Simulation summary

With SevenNet-0 (machine-learned potential), we obtain for ordered MgSn$_{0.5}$Ge$_{0.5}$O$_3$ in R3 an E$_f$ of -2.1 eV per atom.
With DFT (r2SCAN), we obtain for Al1 N5 Sc2 Y2 in C2/m an E$_f$ of -1.8 eV per atom.
Calculations on ordered Ta$_{0.5}$Nb$_{0.5}$C in P$\bar{6}$m2 with PET-OMat-S (machine-learned potential) yield an E$_f$ of -0.2 eV per atom.
Calculations on Ag4 Au3 In5 in Cm with SevenNet-0 (machine-learned potential) yield an E$_f$ of -0.1 eV per atom.
With LAK, we obtain for O4 Pb1 V1 in Cmmm (remark: not the ground state; doubtful: it includes the strain energy of another functional's geometry) an E$_f$ of -1.8 eV per atom.
With DFT-PBE, we obtain for ordered K$_{0.5}$Na$_{0.5}$LiSe in P4mm an E$_f$ of -1.2 eV per atom.
Calculations on Bi1 O6 Sr2 Ta1 in Pmm2 with TPSS (remark: doubtful: it includes the strain energy of another functional's geometry) yield an E$_f$ of -2.4 eV per atom.
With DFT-PBEsol, we obtain for Hf2 O8 Ta1 Zr1 in Pmm2 an E$_f$ of -3.2 eV per atom.
With PET-MAD-S 1.6 (machine-learned potential), we obtain for C1 Si1 Sn1 in Cm an E$_f$ of 0.4 eV per atom.
With PET-OMat-S (machine-learned potential), we obtain for PtNi4Si10 in Immm an E$_f$ of -0.4 eV per atom.
Calculations on CsCl-type TiRh with revPBE yield an E$_f$ of -0.7 eV per atom. Experimentally, TiRh (phase not stated) has a formation enthalpy of -143 kJ/mol (calorimetry at 1400 K, high-temperature mixing calorimetry).
Calculations on As1 B2 Sb1 in P$\bar{4}$m2 with MACE-MPA-0 (machine-learned potential) yield an E$_f$ of 0.2 eV per atom.